DFT results

atomic Si on the Al(111) surface, 2.0 Si atoms/nm², most stable site by rev-vdW-DF2 → lowest of the three vibrational frequencies of Si (host atoms fixed) 173 cm^-1, wavenumber ν̃ of the second highest of three localised silicon vibrations in a static lattice 178 cm^-1, Si vib. freq. (fixed host, max. of 3 modes) 275 cm^-1